Tricarbonyl(trimethylenemethane)ruthenium adsorbed on a full inhibitor layer of tris(dimethylamino)(methyl)silane (bound by SiMe(NMe2)3 + H* → SiC5H15N2* + C2H7N; 1.4 per nm²) on amorphous SiO<sub>2</sub> with 4.1 OH/nm² (1.45 nm² cell, gas at 10 Pa) was studied in transition-state theory on ωB97M-V//r2SCAN+rVV10 (remark: not checked against measurements; one patch of a glass that a learned potential made; the slab has a lower form; with estimated vibrations), where its log10 θ<sub>mol</sub>,eq (fractional, non-reactive) at 250 °C equals -7.8.